Compound & Symmetry & System & Functional & Result & expt. \\
\hline
Nb$_{2}$GaC MAX phase & - & +2.4% biaxial strain in the (11-20) plane & r²SCAN & lattice parameter a 3.182 angstrom; c-axis length 13.88 angstrom; density 7.457 g/cm3; average nearest-neighbor distance 2.359 angstrom; shortest Nb–X distance (X in the first shell) 2.187 angstrom; maximum distance from Nb to its first-shell neighbors 2.224 angstrom & unstrained Nb2GaC (P63/mmc): a = 3.13, c = 13.56 Å, density = 7.73 g/cm³ \\
KMnF$_{2}$Cl$_{2}$ & P4/mmm, #123 & - & PBEsol & polycrystalline transverse sound velocity 2.979 km s⁻¹; Debye temperature (elastic) 366.2 K & - \\
ZnGa$_{2}$STe$_{2}$Se & P1, #1 & +0.8% biaxial strain in the (100) plane & r²SCAN & lowest zone-center optical phonon frequency (negative if imaginary) 67.11 cm⁻¹; average ε$_{∞}$ 7.551; zero-frequency electronic refractive index (directional average) 2.748 & - \\
Au$_{2}$Tl$_{2}$I$_{3}$Br$_{5}$ & P1, #1 & +1.5% biaxial strain in the (001) plane & SCAN+rVV10 & theoretical E$_{gap}$ 0.74 eV & - \\